DFT results

Hf$_{2}$LaNaO$_{6}$ (Imm2) was studied in GGA-PBE, where its hole mass (harmonic mean over directions) equals 1.935 m_e.
Within DFT-LDA, As$_{8}$Ge$_{3}$K$_{4}$Na$_{4}$Si (C2) is found to have a hole mass (harmonic mean over directions) of 1.343 m_e.
GeO$_{8}$SiSn$_{2}$ (I$\bar{4}$) was studied in GGA-PBE (remark: doubtful), where its hole mass (harmonic mean over directions) equals 0.850 m_e.
Within GGA-PBEsol, LiNa$_{3}$O$_{12}$Ta$_{4}$ (R32) (remark: doubtful) is found to have a hole mass (harmonic mean over directions) of 4.137 m_e.